LDA run on Nb-Zn-Ga compound NbZn₂Ga (space group P4/mmm, #123) finished: density of states within about 0.2 eV of the Fermi energy = 0.218 states/eV per atom, avg. Fermi velocity vF = 7.318 10⁵ m/s
optB88-vdW run on Y-Hf-Ir-Al compound YHfIr₂Al (space group I4̄m2, #119) finished: wavenumber of the lowest-lying optical phonon at the Brillouin zone centre (negative if imaginary) = 87.38 1/cm
PET-OMat-S (machine-learned potential) run on Al₄PAs₂Sb (space group R3m, #160) finished: elastic stiffness c44 = 32.18 GPa, VRH Poisson's ratio = 0.260, calculated Vickers hardness (empirical relation) = 5.443 GPa, polycrystalline longitudinal sound velocity = 5.640 km/s, vt (polycrystal) = 3.211 km/s, ΘD (elastic) = 366.5 K
AM05 run on BaLu₂O₃ (barium lutetium oxide) (space group P3̄m1, #164) finished: elastic stiffness c33 = 180.9 GPa, elastic stiffness c44 = 79.75 GPa, VRH Poisson's ratio = 0.209, polycrystalline longitudinal sound velocity = 4.467 km/s, vt (polycrystal) = 2.709 km/s, ΘD (elastic) = 361.2 K
PET-MAD-S 1.6 (machine-learned potential) run on MoNAs (space group Cmc21) finished: wavenumber of the lowest-lying optical phonon at the Brillouin zone centre (negative if imaginary) = 150.0 1/cm
PET-OMat-S (machine-learned potential) run on Ti-W-Al compound Ti₂WAl (space group P4/mmm, #123) finished: elastic stiffness c44 = 79.35 GPa, VRH Poisson's ratio = 0.283, polycrystalline longitudinal sound velocity = 5.464 km/s, vt (polycrystal) = 3.004 km/s, ΘD (elastic) = 393.3 K
HSE06 run on Sr-Al-Pt-Sn compound SrAlPt₂Sn (space group I4̄m2, #119) finished: theoretical band gap = 0.00 eV
PBEsol run on La-Pd-Ga compound LaPdGa₅ (space group P4/mmm, #123) (remark: doubtful) finished: density of states within about 0.2 eV of the Fermi energy = 0.446 states/eV per atom
PET-OMat-S (machine-learned potential) run on HfTaGe₄ (hafnium tantalum germanide) (space group C2/m, #12) finished: average volume per atom = 17.4 Å3/atom
TASK run on LaAlO₃ (lanthanum aluminum oxide) (space group P2₁/m, #11) finished: theoretical band gap = 6.17 eV; vs measured: LaAlO3 (perovskite): band gap 5.6 eV (d-state bandgap)
WC run on AgCuAl4 (space group P3m1) (remark: doubtful) finished: density of states within about 0.2 eV of the Fermi energy = 0.344 states/eV per atom
PBE0-1/3 run on Fr₂K₂OBr₂ (space group I4/mmm, #139) finished: average volume per atom = 37.5 Å3/atom
r²SCAN+rVV10 run on Ti3S2Se4 (space group P-3m1) finished: average volume per atom = 21.1 Å3/atom
r²SCAN run on Ca2La4CoNi3 (space group Cm), +2% biaxial strain in the (001) plane finished: average volume per atom = 27.0 Å3/atom
r²SCAN run on Fe-Co-Ni compound Fe₆Co₃Ni (space group Amm2, #38) finished: incompressibility = 194 GPa
r²SCAN run on CsNa₂InCl₆ (cesium sodium indium chloride) (space group R3, #146) finished: average volume per atom = 28.7 Å3/atom
HSE06 run on SrAgO₂ (strontium silver oxide) (space group C2/m, #12), -1.2% uniaxial strain along [001] finished: theoretical direct gap Eg,dir = 1.684 eV
r²SCAN+SOC run on SnSiGe₂ (space group Pm, #6) finished: average volume per atom = 25.0 Å3/atom
HSEsol run on Ta-Ir-Al compound TaIr₄Al₅ (space group P4/mmm, #123) finished: average volume per atom = 13.7 Å3/atom
r²SCAN+rVV10 run on SnGeO₄ (space group Pmmm, #47), +4.5% uniaxial strain along [100] finished: theoretical band gap = 1.25 eV
r²SCAN run on Zr-Hf-Ir compound Zr₂Hf₃Ir (space group R3̄m, #166) finished: average volume per atom = 21.3 Å3/atom
PBEsol run on Mg5Cu3 (space group Cmmm), on the lattice of Mg5Au3 finished: density of states within about 0.2 eV of the Fermi energy = 0.315 states/eV per atom
LDA run on ScAgSe₂ (scandium silver selenide) (space group P4̄2₁m, #113) finished: directionally averaged hole effective mass (harmonic mean) = 0.397 m0, isotropic shear modulus μ (Hill approximation) = 34.35 GPa, E_VRH = 89.37 GPa, elastic stiffness c11 = 112.9 GPa, elastic stiffness c12 = 51.07 GPa
PBEsol run on Mg₃ZnSe₄ (magnesium zinc selenide) (space group Cmmm, #65) finished: wavenumber of the lowest-lying optical phonon at the Brillouin zone centre (negative if imaginary) = 45.15 1/cm